Calculated properties

clean monoclinic ZrO<sub>2</sub>(-111) surface, surface Zr atom (bonded to 6 O, and to F of the adsorbate; 0.8 Å below the adsorbate-free surface's top heavy atom; one of 2 alike) beside intact adsorbed ClF3, surface coverage 0.75 nm⁻²
functional: PBEsol ΔSCF on r²SCAN+rVV10 geometries
remark: its lab check passed, but had no case like this; at best metastable, as a reacted form is lower; less sure for a transition metal in a compound
core-level Zr 3d5/2 binding-energy shift (relative to the substrate's own line): -0.04 eV